{"formula": "triclinic B2BaMoO6", "sg": "P-1", "xc": "r2SCAN+U", "pressure coefficient of the band gap dE_g/dP [meV/GPa]": -10.9, "calculated bandgap volume deformation potential αV [eV]": 0.95, "calculated derivative of the smallest direct gap with respect to ln V [eV]": 0.98, "d(log moment)/d(log volume)": 0.17, "bulk modulus B [GPa]": 87.3}
{"formula": "orthorhombic Ga3Nb12Pt", "sg": "Pmmm", "xc": "r²SCAN", "N(EF) including spin-orbit coupling [per eV per atom]": 1.12}
{"formula": "C22H17N", "sg": "C2", "xc": "r2SCAN+rVV10", "C44 [GPa]": 4.1, "C55 [GPa]": 7.3, "C66 [GPa]": 2.3, "C15 [GPa]": -2.1, "C25 [GPa]": -0.4, "C35 [GPa]": 0.0}
{"formula": "tetragonal Ag4Mg3Zn4", "sg": "I4/mmm", "xc": "r²SCAN", "interband contribution to ε2 at 3 eV": 11, "interband contribution to ε2 at 5 eV": 2.2}